monoclinic PaIr3B2 (C2/m) by r²SCAN => volume 14.1 Å³/atom
monoclinic La2Co2Ga (C2/c) by r²SCAN => density 7.56 g/cm³, energy above competing phases 117 meV/atom, cohesive energy 4.22 eV/atom, states at Fermi level 0.69 per eV per atom
tetragonal Ba5B3CN5 (I4mm) by r²SCAN => calculated band gap 1.32 eV
aluminum-doped SnO2 containing 15 mol% GeO2, with a dopant concentration of 10^15.4 cm⁻³, after growth in 10^0 bar of hydrogen at 600 °C and anion share 1 by our DFT code (r2SCAN) (remark: hydrogen from H2 or its compound with the anion, whichever gives it the lower chemical potential) => Fermi level at 300 K 0.259 eV, log10 of the solubility per cm³ 16.77, supersaturation -0.409 eV
monoclinic Tl2AlTeI3 (P21) by HSE => calculated least direct gap 2.15 eV
BeZr6Cl12 (R-3) by r2SCAN+rVV10 => net moment 0.00 μB/atom
H|Ge1Si1|F with 6×10¹² holes per cm² by Quantum ESPRESSO (PBE, charged gate) => Stark shift of the gap 16 meV
ilmenite-type NaMgCl3 by r2SCAN+rVV10 => density 2.29 g/cm³, energy above competing phases 5 meV/atom, cohesive energy 3.57 eV/atom
cubic Ir2CuAl (110) (Fm-3m) by r²SCAN => work function 5.08 eV
rhombohedral SrNiF6 (R-3m) by r²SCAN => calculated band gap 2.10 eV
AuIn2 (Fm-3m), (331) surface by r2SCAN+rVV10 => surface energy 0.88 J/m2
Tl15Sm15In2Se32 (R-3m), no spin by r2SCAN+rVV10 => volume 29.6 Å³/atom
monoclinic ThTeF2 (P21/m) by r2SCAN+D4 => net moment 0.00 μB/atom
Hf2CS2 (R-3m) by r²SCAN => density 7.94 g/cm³, energy above competing phases 104 meV/atom, cohesive energy 6.66 eV/atom, states at Fermi level 0.15 per eV per atom
monoclinic ThSnI6 (P21/m), In on the Sn site by r2SCAN+rVV10 => room-temperature width of the emission band 0.42 eV, defect's Huang-Rhys factor 51.0
trigonal Ga4Te (0001) (P-3m1) by r²SCAN => work function 4.59 eV